Simulation summary

- cubic BaO(100)/tetragonal Cu2ZnGeSe4(001) heterojunction: r²SCAN+rVV10 with HSE06 band edges valence band step from Cu2ZnGeSe4 to BaO -1.09 eV, conduction band step from Cu2ZnGeSe4 to BaO 1.34 eV
- Ir(111) deposited on orthorhombic perovskite-structured LaScO3(100): r²SCAN+rVV10 with HSE06 band edges electron barrier height 3.16 eV
- tetragonal XeF2(101)/tetragonal MgF2(100) heterojunction, coincidence cell 2: r²SCAN+rVV10 with HSE06 band edges valence band step from MgF2 to XeF2 1.92 eV, conduction band step from MgF2 to XeF2 -3.83 eV
- rhombohedral KDyS2(10-14)/tetragonal BaTiO3(210) heterojunction: r²SCAN+rVV10 with HSE06 band edges (remark: 4f levels left out) valence band step from BaTiO3 to KDyS2 0.925 eV, conduction band step from BaTiO3 to KDyS2 0.802 eV
- hexagonal TaSi2(10-10)/orthorhombic CaZrO3(001) interface: r²SCAN+rVV10 (remark: this method failed a lab check: work of separation) interface separation energy 1.78 J/m2
- cubic V3Si(111)/hexagonal MoS2(0001) interface: r²SCAN+rVV10 shortest interatomic distance across the interface 2.26 Å, dipole potential step across the interface -1.23 eV
- P42/m La2Pd2O5(110) on P63/mmc WS2(0001): r²SCAN+rVV10 interface separation energy 0.625 J/m2, shortest interatomic distance across the interface 2.77 Å, dipole potential step across the interface -0.871 eV
- cubic PbS(100)/orthorhombic SrZrO3(010) interface: r²SCAN+rVV10 interface separation energy 1.33 J/m2, shortest interatomic distance across the interface 2.65 Å, dipole potential step across the interface 0.454 eV
- Pt3Fe/a-Al2O3 gate stack: r²SCAN (remark: a learned potential made the glass; this method failed a lab check: effective work function on HfO₂) effective work function (EWF) 5.13 eV
- cubic SrZrO3(110)/cubic MgAl2O4(110) heterojunction: r²SCAN+rVV10 with HSE06 band edges valence band step from MgAl2O4 to SrZrO3 0.506 eV, conduction band step from MgAl2O4 to SrZrO3 -1.92 eV
- hexagonal Pd2Si(11-21)/rhombohedral Ba3W2O9(11-20) interface: r²SCAN+rVV10 (remark: this method failed a lab check: work of separation) interface separation energy 0.795 J/m2
- P21/c HfO2(10-1) on P63mc ZnO(10-10): r²SCAN+rVV10 interface separation energy 1.83 J/m2, shortest interatomic distance across the interface 1.98 Å, dipole potential step across the interface 0.407 eV
- P63/mmc V2AlC(0001) on P-3m1 La2O3(0001): r²SCAN+rVV10 shortest interatomic distance across the interface 2.03 Å, dipole potential step across the interface 2.91 eV
- I41/a CaWO4(001) on P-43m Cu3NbS4(110), fit 2: r²SCAN+rVV10 with HSE06 band edges valence band step from Cu3NbS4 to CaWO4 -3.25 eV, conduction band step from Cu3NbS4 to CaWO4 -0.247 eV
- trigonal NiTe2(0001)/B2 HoMg(100) interface: r²SCAN+rVV10 shortest interatomic distance across the interface 2.81 Å
- hexagonal ScB2(10-11)/hexagonal Al5C3N(0001) interface: r²SCAN+rVV10 shortest interatomic distance across the interface 1.88 Å, dipole potential step across the interface 0.938 eV
- CsCl-type ThTe(111)/cubic HfO2(111) interface: r²SCAN+rVV10 shortest interatomic distance across the interface 2.31 Å, dipole potential step across the interface 0.574 eV
- GaSb/In0.125Al0.3125Ga0.5625Sb heterojunction grown on InAs(001): HSE06 + SOC conduction band step from GaSb to In0.125Al0.3125Ga0.5625Sb 0.232 eV, valence band step from In0.125Al0.3125Ga0.5625Sb to GaSb 0.0868 eV, calculated band gap of GaSb 0.610 eV, calculated band gap of In0.125Al0.3125Ga0.5625Sb 0.929 eV
- orthorhombic CaHfO3: DD-r²SCANH with spin-orbit coupling calculated energy band gap 7.19 eV
- P-4m2 Si3Ge(112) [diamond structure (110)] on I-42d CuGaSe2(110): r²SCAN+rVV10 interface separation energy 1.90 J/m2, shortest interatomic distance across the interface 2.25 Å, dipole potential step across the interface 0.186 eV
- La0.5Y0.5ScO3/PbSnO3 on BaTiO3(001): a dielectric-dependent hybrid + SOC (remark: this method failed a lab check: barrier for electrons) conduction band step from La0.5Y0.5ScO3 to PbSnO3 -2.74 eV
- fcc Ag(110)/monoclinic BiScO3(010) interface: r²SCAN+rVV10 (remark: this method failed a lab check: work of separation) interface separation energy 0.964 J/m2
- Td-WTe2(001)/ilmenite-type CaSnO3(01-12) interface: r²SCAN+rVV10 (remark: this method failed a lab check: work of separation) interface separation energy 0.410 J/m2
- Zr4MnCu (No. 124): r²SCAN net spin moment 0.00 μB/atom
- bcc Mo(100)/palmierite-type Ba3V2O8(01-12) interface: r²SCAN+rVV10 with HSE06 band edges (remark: this method failed a lab check: a barrier's change between two metals on one substrate) electron barrier height 1.02 eV, hole barrier height 4.32 eV
- hexagonal InN(0001)A/wurtz-stannite Cu2ZnSiS4(010) interface: r²SCAN+rVV10 interface separation energy 1.08 J/m2, shortest interatomic distance across the interface 1.73 Å, dipole potential step across the interface -0.144 eV
- P42/mnm MoO2(100) on R-3c LaAlO3(10-14): r²SCAN+rVV10 with HSE06 band edges (remark: this method failed a lab check: a barrier's change between two metals on one substrate) electron barrier height 1.83 eV, hole barrier height 3.41 eV
- tetragonal Bi2OS2(001)/rhombohedral La4Ti3O12(10-14) interface: r²SCAN+rVV10 interface separation energy 0.701 J/m2, shortest interatomic distance across the interface 2.27 Å, dipole potential step across the interface 0.198 eV
- Fm-3m K2SiF6(110) on Pnma LaInO3(100): r²SCAN+rVV10 interface separation energy 0.681 J/m2, shortest interatomic distance across the interface 2.54 Å, dipole potential step across the interface -1.40 eV
- half-Heusler YNiSb(100)/PbFCl-type LaSF(001) heterojunction: r²SCAN+rVV10 with HSE06 band edges valence band step from LaSF to YNiSb 2.48 eV, conduction band step from LaSF to YNiSb 0.529 eV
- hexagonal InN(10-10)/hexagonal GaN(11-20) interface: r²SCAN+rVV10 interface separation energy 1.97 J/m2, shortest interatomic distance across the interface 1.54 Å, dipole potential step across the interface -0.0732 eV
- cubic TiN(100)/tetragonal AgLaOS(001) interface: r²SCAN+rVV10 with HSE06 band edges (remark: this method failed a lab check: a barrier's change between two metals on one substrate) electron barrier height 0.785 eV, hole barrier height 1.61 eV